Computed values

At the DFT-r2SCAN level, a Zn atom (with a share of the trapped electrons; neighbours O at 1.93 and 1.97 Å; nearest metal Ga at 2.34 Å; 1.66 Å from the defect) at an O vacancy (charge 0; the missing O was bonded to 2 Ga and 3 Zn; nearest metals Zn at 1.7 Å, Ga at 1.7 Å, Ga at 2.3 Å, Zn at 2.4 Å and Zn at 2.5 Å) in low-density non-crystalline InGaZnO$_{4}$ (mass density 5.53 g/cm³) (remark: a learned potential made the glass) shows a gain ΔN$_{s}$ in sphere-integrated s-state occupation, referenced to the same atom in the defect-free system of 0.19.

According to DFT-r2SCAN, an In atom (with a share of the trapped electrons; neighbours O at 2.06, 2.08 and 2.18 Å; nearest metal In at 2.81 Å; 1.26 Å from the defect) at an O vacancy (charge 0; the missing O was bonded to 2 In and 2 Zn; nearest metals In at 1.3 Å, In at 1.8 Å, Zn at 2.3 Å, Zn at 2.7 Å and Ga at 3.5 Å) in In-Ga-Zn oxide (amorphous, 2:1:1 metal atomic ratio) (remark: a learned potential made the glass; includes a lasting rearrangement of the glass) has a gain ΔN$_{s}$ in sphere-integrated s-state occupation, referenced to the same atom in the defect-free system of 0.14.